With r2SCAN meta-GGA, we obtain for interstitial Cr at the perfect 60° dislocation in Si (Fd-3m, #227) (Burgers vector 1/2⟨110⟩, line along ⟨110⟩, glide plane (111), core structure: glide set, with a 5/7 ring and its core atoms paired along the line, one defect per 15.4 Å of line) (remark: this method missed its lab check) a binding energy to the dislocation (positive if they attract, Fermi level 0.21 eV above the valence band) of 0.52 eV and a binding energy to the dislocation (positive if they attract, Fermi level 0.34 eV above the valence band) of 0.52 eV.

With r2SCAN meta-GGA, we obtain for Si-site Al at the Si-core 30° partial (Shockley type, basal plane) in SiC (P63mc, #186) (4H polytype, Burgers vector 1/3⟨1-100⟩, line along ⟨11-20⟩, glide plane (0001), core structure: glide set, with its core atoms paired along the line, one defect per 12.3 Å of line) (remark: this method missed its lab check in Si) a binding energy to the dislocation (positive if they attract, charge -1) of 0.35 eV.

With r2SCAN meta-GGA, we obtain for Al substituting for Ga at an a-type threading edge dislocation (TED) in GaN (P63mc, #186) (Burgers vector 1/3⟨11-20⟩, line along [0001], glide plane (1-100), core structure: 5/7 ring, one defect per 10.4 Å of line) (remark: this method missed its lab check in Si) a binding energy to the dislocation (positive if they attract, charge 0) of 0.18 eV.

Calculations on Mo-site Sn impurity at the edge dislocation (b = 1/2⟨111⟩) in Mo (Im-3m, #229) (Burgers vector 1/2⟨111⟩, line along ⟨112⟩, glide plane (110), one defect per 7.7 Å of line) with r2SCAN on PBEsol geometries (remark: this method missed its lab check in other metals) yield a binding energy to the dislocation (positive if they attract) of 1.12 eV.

With dielectric-dependent r2SCAN hybrid on r2SCAN geometries, we obtain for Ga-core undissociated 60° dislocation with C on the As site, in GaAs (F-43m, #216) (Burgers vector 1/2⟨110⟩, line along ⟨110⟩, glide plane (111), core structure: glide set, with a 5/7 ring and a single period, one defect per 16.0 Å of line) (remark: the same calculation in r2SCAN missed its lab check in Si; includes the potential of a charged line, which depends on the cell) a binding energy to the dislocation (positive if they attract, charge -1) of 0.73 eV.

Calculations on interstitial Ge at the 30° Shockley partial in Ge (Fd-3m) (Burgers vector 1/6⟨112⟩, line along ⟨110⟩, glide plane (111), core structure: glide set, with its core atoms paired along the line, one defect per 16.1 Å of line) with dielectric-dependent r2SCAN hybrid on r2SCAN geometries (remark: the same calculation in r2SCAN missed its lab check in Si; an electronic state is unsure) yield a binding energy to the dislocation (positive if they attract, charge 0) of 1.70 eV.

With r2SCAN on PBEsol geometries, we obtain for Cl_i at the pure edge dislocation, b = (1/2)⟨110⟩, in Rh (Fm-3m, #225) (Burgers vector 1/2⟨110⟩, line along ⟨112⟩, glide plane (111), one defect per 9.3 Å of line) (remark: this method missed its lab check in other metals) a binding energy to the dislocation (positive if they attract) of 3.73 eV.

With GGA-PBEsol, we obtain for a vacant W lattice site at the 1/2⟨111⟩ pure screw dislocation in W (Im-3m, #229) (Burgers vector 1/2⟨111⟩, line along ⟨111⟩, one defect per 8.2 Å of line) (remark: the same calculation in r2SCAN missed its lab check) a binding energy to the dislocation (positive if they attract) of 0.94 eV.